## SrV2PdS8 (P-3)
r²SCAN results
volume: 21.8 Å³/atom